Calculated properties

non-crystalline In-Ga oxide of metal composition In:Ga = 2:1, Ga atom (bonded to 5 O at 1.83 to 2.23 Å), defect-free, quenched sample 8 by HSE06 on r²SCAN geometries (remark: such values missed their lab check; a learned potential made the glass) -> ⁷¹Ga NMR quadrupolar coupling parameter C_Q 22.2 MHz
initially clean W(110) with 10.6 O atoms added per nm², recoil ejection of W from the surface, kick along the outward normal to the W atom, which has 10 W-W and 3 W-O bonds to the surface and lies 1.16 Å below the highest atom, 0.85 nm² cell at 0 K by RPBE on r²SCAN geometries (remark: the same calculation in r2SCAN missed its lab check on differences between elements' cohesive energies; the free atom's calculated spin isn't the real one's) -> energy to remove a neutral W atom to infinity without relaxation 11.36 eV
the reaction N2H4* → 2 NH2* on Rh(211) precovered with 1.7 hfac per nm², 1.78 nm² cell, hfac: hexafluoroacetylacetonate by harmonic transition-state theory on RPBE//rev-vdW-DF2 (remark: the layer rearranges into a higher form than its reference, and a lower one may exist; the layer has a lower arrangement that the search missed; the search may have missed a lower arrangement of the layer) -> log10 k_f(200 °C) in s⁻¹ 13.0, log10 k_f(300 °C) in s⁻¹ 13.1, log10 k_f(400 °C) in s⁻¹ 13.1
non-crystalline In-Zn oxide of metal composition In:Zn = 5:1, O atom (bonded to 4 In; 3.43 Å from the defect) at an O vacancy holding one H (charge -1; as H on metal; the missing O was bonded to 3 In; nearest metals In at 1.7 Å, In at 1.9 Å, In at 2.3 Å, Zn at 3.0 Å and In at 3.8 Å) by LAK on r²SCAN geometries (remark: such values missed their lab check; a learned potential made the glass; it may ionize in a larger cell; metals trap two of the electrons, and in HSE06 such forms are almost never as stable as charge +1) -> NQCC C_Q for ¹⁷O 1.61 MHz
alpha-quartz silicon dioxide (P3221, No. 154), Al-Cu pair (Al_Si–Cu_i), in its lowest form at each charge by DD-r²SCAN (remark: the supercell may bias an open shell's anisotropy; not checked against measurements) -> min eig(P_ij), elastic dipole tensor, q = +1, E_F − E_VBM = 0 (positive for expansion) -0.9 eV, intermediate principal value of the elastic dipole tensor (positive = expansive) for charge state +1, Fermi level at the VBM 2.3 eV, elastic dipole tensor, max. principal value (q = +1, E_F at VBM, > 0 for expansion) 7.5 eV
thermal ALD of CoSi2 on Co/Si-terminated CoSi2(110) from Co(acac)3, then SiHCl3, then H2, doses: 10 Pa for 2 s then 100 Pa for 10 s then 100 Pa for 10 s, with 5 s purges, acac: acetylacetonate by a mean-field microkinetic model on RPBE//rev-vdW-DF2 (worse than guessing on published processes) (remark: this model missed its lab check; the model has no sink for the precursor's carbon, so any that stays limits growth; some by-products' volatility is assumed; saturation is unsure, as dense layers rebuild the surface; no growth of CoSi2; that may be false, as this functional puts deposition too far uphill; not yet steady) -> net Co gain per ALD cycle at a substrate temperature of 200 °C -0.0069 atoms/nm², net Si gain per ALD cycle at a substrate temperature of 200 °C -0.014 atoms/nm²
substitutional Ir at the Si site 2.6 Å below the Si-terminated (011) surface of MnP-type RhSi, axes b < a < c by r²SCAN+rVV10 on rescaled rev-vdW-DF2 geometries (remark: the same calculation in rev-vdW-DF2 missed its lab check on pure metals) -> ΔE_sub (Ir from Ir(s), Si to Si(s)) 3.60 eV, segregation energy relative to the equivalent site 4.2 Å below the surface (negative if this site is favored) -0.35 eV
reaction ScCp2Cl* → ScCp2* + Cl* on Al/Sc-terminated Al3Sc(111) precovered with 6.9 CH3 per nm², 2.03 nm² cell by harmonic transition-state theory on optB88-vdW//rev-vdW-DF2 (remark: the same calculation in rev-vdW-DF2 missed its lab check on clean surfaces' barriers; may be too fast, as any rise to the separated fragments isn't counted) -> log10 k_f(200 °C) in s⁻¹ 0.8, log10 k_f(300 °C) in s⁻¹ 2.8, log10 k_f(400 °C) in s⁻¹ 4.3, log10 of the unblocked reaction probability per gas-surface encounter at 300 °C (no blocking by the layer) -6.8
Si3N4 (P31c), α-Si3N4-type structure, in shear on (0001) along [-12-10], other stresses relaxed by r2SCAN (remark: not checked against measurements; the indices depend on the axes' setting, which may be turned 180° about c from the usual one; the crystal gives way abruptly) -> engineering shear strain γ at the ideal shear strength 30.6 %
C_O with added H near the a-HfO2/a-In3GaZn2O8 interface, 2.5 Å into the amorphous In3GaZn2O8 from interface 1 by HISS (remark: one site in one model; a metastable level in HSE06; the glass itself may hold the carrier; the passivant doesn't stay bonded at the defect; includes a wider rearrangement of the stack; its depth differs with its charge; the same calculation in HSE06 missed its lab check) -> thermodynamic charge-state transition energy (+4/+3) measured from the valence band top of amorphous In3GaZn2O8 2.37 eV
dissociation of SiH3Cl* into SiH2Cl* and H* on the Si-terminated C54 TiSi2(111) surface precovered with 15.4 F atoms/nm², 1.36 nm² cell by harmonic transition-state theory on r²SCAN+rVV10//rev-vdW-DF2 (remark: the same calculation in rev-vdW-DF2 missed its lab check on clean surfaces' barriers; the layer has a lower arrangement that the search missed; the barrier may be too high, as the path starts above the reactants' lowest state; the surface itself rearranges; counts from the reactant's rearranged layer; the top may be too high, as its layer is in a higher form than the reactant's; may include a further rebuilding of the surface) -> log10 of the unblocked reaction probability per gas-surface encounter at 300 °C (no blocking by the layer) -21.6
short-circuited Pt(111)/wurtzite Al0.67Sc0.33N(0001)/Pt(111) capacitor, 8 cation planes thick, ordered alloy with zigzag chains of the rarer cation, fcc Pt strained to fit the film, abrupt single-domain model, with 1 N removed and 1 O added for each outermost cation at its top interface, polarized away from the top interface by LDA on r²SCAN+rVV10 geometries (remark: not checked against measurements) -> out-of-plane internal field E_int in the film (positive if parallel to the polarization) 2.0 MV/cm
otherwise clean GaN(10-10) under −1.5% in-plane strain, reaction CH3* + H* → CH4(g) (recombinative desorption) at two bonded surface atoms (Ga-CH3 and N-H), 1.28 nm² cell by transition-state theory on r²SCAN+rVV10 (remark: this method missed its lab check on barriers) -> log10 of the rate constant in s⁻¹ at 700 °C 1.3, log10 of the rate constant in s⁻¹ at 900 °C 3.3, log10 of the rate constant in s⁻¹ at 1100 °C 4.8
interstitial O near SiO2-covered polar faces of Al0.25Ga0.75N, 0.5 Å into the amorphous SiO2 from interface 2, the N face, (000-1), of Al0.25Ga0.75N against SiO2, bonded to 1 Ga + 1 Si at charge +2, bonded to 1 Ga + 1 Si at charge -2, Fermi level at the VBM of Al0.25Ga0.75N, against O2 molecules by r2SCAN (remark: one site in one model; the defect moves or rebonds away from this site; not checked against measurements) -> formation energy (q = +1) -0.52 eV, formation energy (q = 0) -0.08 eV
H-terminated Si(100)-(2×1) with one H per dimer atom, reaction Si-H* + InMe2(dmp) → Si-InMe(dmp)* + CH4 (ligand exchange on a hydrogen-ended surface; dmp = 3-dimethylaminopropyl), 1.18 nm² cell by RPBE//r²SCAN+rVV10 (remark: not checked against measurements; includes a rearrangement after desorption) -> effective activation barrier E_eff (maximum height of any state above any preceding state, desorption included) 1.76 eV
aqueous-phase Si-N cleavage by HF + H3PO4 in Si(NH2)3-NHSiH3 (SiN cluster model), 3 further explicit waters, etchant at 1 mol/L, its parts already together, associative path by ωB97M-V/C-PCM//B3LYP-D4 (remark: this method missed its lab check; the change with temperature is unreliable; probably overstates the barrier, as another protonated group would leave first; a deeper minimum may come first, from which it would be higher; ωB97M-V's Si-N barriers are far below those from measured etch rates) -> log₁₀(k_TST/s⁻¹) per bond (80 °C, [preassociated etchant] = 1 M) 3.0, log₁₀(k_TST/s⁻¹) per bond (160 °C, [preassociated etchant] = 1 M) 4.9
cleavage of the Ge–Ge bond in the Ge cluster model Ge(OH)F2-GeH3 by aqueous HF2⁻, 3 further explicit waters, etchant at 1 mol/L, associative path by ωB97M-V/SMD//B3LYP-D4 (remark: this method missed its lab check; no saddle was found, so a constrained structure stands in for it) -> ΔG_TS1 relative to the sum of the isolated reactants (Ge–F bond making, T = 25 °C) 27.1 kJ/mol
a Ge dangling bond (backed by two Ge and one O) near the interface of HfO2 on Ge(001), 0.4 Å into the Ge from interface 2, the lower (001) face of Ge against HfO2, total charge 0, reaction: Ge-H + H2O → Ge-OH + H2 by HSE06 (remark: one path at one site in one model; an end point may not be fully relaxed; may include a change elsewhere in the stack; not checked against measurements) -> E_final − [E(isolated neutral passivated site) + E(H2O, gas)] 0.04 eV
β-gallium(III) oxide (C2/m, No. 12), Fe-H pair (Fe_Ga–H_i), charge 0, spin 2, on the Ga site with 6 O at a mean 2.00 Å, about C1 symmetry, nucleus: H with 1 O at 0.99 Å, part of the defect, 3.01 Å from the atom with the most spin by DD-PBE0 on HSE06 geometries -> A_iso(¹H) 1.34 MHz, ¹H dipolar hyperfine coupling T (A∥ = a_iso + 2T) 2.88 MHz, spin density integrated over the atom's Voronoi cell 0.004 electrons
fluorinated bixbyite In2O3(111), with 3.4 F per nm², ligand transfer F* + AlCl(CH3)2 → Cl* + AlF(CH3)2, which hands Cl to a top In atom (originally bonded to 3 O and 3 F), 1.78 nm² cell by HSE06-D3(BJ)//r²SCAN+rVV10 (remark: not checked against measurements) -> energy of the most strongly bound state found relative to the separated reactants -3.13 eV, reaction energy from the deepest bound state found to the separated products 2.41 eV
In-Ga-Zn oxide (amorphous, 2:3:1 metal atomic ratio), O atom (bonded to 2 In, 1 Ga and 1 Zn; 3.42 Å from the defect) at an O vacancy (charge 0; the missing O was bonded to 2 In and 1 Ga; nearest metals Ga at 1.5 Å, In at 2.4 Å, In at 2.5 Å, Zn at 2.9 Å and Ga at 2.9 Å) by r2SCAN (remark: such values missed their lab check; a learned potential made the glass) -> NQCC C_Q for ¹⁷O -3.04 MHz, η (EFG) 0.39
a-InGaZnO4 (6.9 OH/nm²), surface Zn atom (bonded to 4 O; 2.6 Å below the adsorbate-free surface's top heavy atom) beside the adsorbed product of the step O-H* + O-ZrCl3* → (O)2ZrCl2* + HCl (earlier: ZrCl4 binds at O-H and loses Cl as HCl), coverage 0.86 per nm² by HSE06 ΔSCF on r²SCAN+rVV10 geometries (remark: its lab check passed, but had no case like this; one small patch, and a learned potential made the glass; the surface is metastable, as it has a lower form; its calibration, in a metal, may not carry over; the product may have lower forms) -> Zn 2p3/2 BE (vs. E_vac of the adsorbate-free surface, one-point calibration to experiment) 1026.16 eV
aminated m-HfO2(001) surface, with 3.8 nm⁻² bridging NH2 and 3.8 nm⁻² bridging OH, recoil ejection of H from the surface, kick along the outward normal to the H atom, which has 1 H-O bond to the surface and lies 1.39 Å below the highest atom, 1.06 nm² cell at 0 K by r2SCAN (remark: on a coarse k-mesh that may miss the band edges) -> theoretical VBM–CBM gap of the slab before the recoil kick 4.31 eV
short-circuited W(110)/Hf0.5Zr0.5O2(001)/W(110) capacitor with a polar Pca2_1 film, 8 cation planes thick, ordered alloy, bcc W strained to fit the film, abrupt single-domain model, polarization counted from cubic fluorite, with Zr in place of all the outermost cations at its top interface, polarized away from the top interface, at the interface that the polarization points toward by r²SCAN+rVV10 (remark: not checked against measurements) -> number of contacts from film O to electrode W, normalized by interface area 8.8 per nm², d_min(O_film–W_electrode) 2.02 angstrom, average O(film)–W(electrode) bond length 2.09 angstrom, number of contacts from film Zr to electrode W, normalized by interface area 15.1 per nm², d_min(Zr_film–W_electrode) 2.82 angstrom, average Zr(film)–W(electrode) bond length 3.26 angstrom
wurtzite-type ZnO containing Y at 12.5% of cation sites and charge-balancing cation vacancies at 6.25% of cation sites, stress-free, one quasi-random Zn39Y6O48 cell, uniform polarization reversal through the layered hexagonal structure by LDA (remark: includes an atom's hop to another site) -> spontaneous polarization P_s (half the switched charge along c) 90.4 μC/cm2
gaseous Pd(OH)(dmap), name: (1-dimethylamino-2-propoxo)(hydroxo)palladium by ωB97M-V without VV10//ωB97X-D3(BJ) (remark: not checked against measurements) -> α_iso (static, electronic) 16.9 Å^3
diamond(100)-2×1, clean, symmetric-dimer model, C atom (in C5H7O2; bonded to 2 O and 2 C) of reacted acetylacetone (enol) (split into C5H7O2 (on C) and H (on C)), coverage 0.99 per nm² by r²SCAN on r²SCAN+rVV10 geometries (remark: other products may be lower) -> ground-state Bader charge of C 0.95 e, final-state Bader charge of C, including the core-hole charge -0.10 e, adsorbate's uptake of Bader electrons in response to core ionisation (overstates the charge transfer) 0.37
Ti2N (P42/mnm), anti-rutile-type structure, in tension along [001], other stresses relaxed by r2SCAN -> transverse strain perpendicular to the loading direction and to [100] at 1% tensile strain -0.2 %, transverse strain perpendicular to the loading direction and to [100] at 2.5% tensile strain -0.5 %, transverse strain perpendicular to the loading direction and to [100] at 5% tensile strain -1.0 %, transverse strain perpendicular to the loading direction and to [100] at 7.5% tensile strain -1.5 %, transverse strain perpendicular to the loading direction and to [100] at 10% tensile strain -2.0 %, transverse strain perpendicular to the loading direction and to [100] at 12.5% tensile strain -2.6 %
HfHCpCl2 adsorbed on Hf/N-terminated HfN(100) by rev-vdW-DF2 -> maximum Hf–Cl bond distance in the adsorbate 2.63 angstrom, intra-adsorbate Hf–H bond length 1.96 angstrom
reaction Cu(hfac)(cod)* → Cu(cod)* + hfac* on Al-terminated θ-CuAl2(001) precovered with 3.8 C2H5 per nm², 1.83 nm² cell, cod: 1,5-cyclooctadiene, hfac: hexafluoroacetylacetonate by harmonic transition-state theory on r²SCAN+rVV10//rev-vdW-DF2 (remark: the same calculation in rev-vdW-DF2 missed its lab check on clean surfaces' barriers; the layer rearranges into a higher form than its reference, and a lower one may exist; may be too fast, as any rise to the separated fragments isn't counted) -> log10 of the unblocked reaction probability per gas-surface encounter at 300 °C (no blocking by the layer) 0.0
orthorhombic antimony triselenide (Pnma, No. 62), W at an interstitial site (W_i) by r²SCAN+rVV10 with HSE06 band edges (remark: a lower state may be missing; the guest may have taken a host atom's site; spin-orbit coupling matters here, and is left out; less sure for a partly filled d or f shell) -> (2+/0) charge transition level above the VBM 0.93 eV, (2+/0) charge transition level below the CBM 0.48 eV
wurtzite aluminum nitride (P63mc, No. 186), Ti-H pair (Ti_Al–H_i), charge -1, Cs symmetry by r2SCAN -> H-Ti bond distance at the defect site 1.728 angstrom, total magnetic moment (spin contribution) 1 μB